Calculations on cubic AgBa2Sb (Fm-3m) with r2SCAN+rVV10 yield an effective mass of electrons of 0.20 m_0.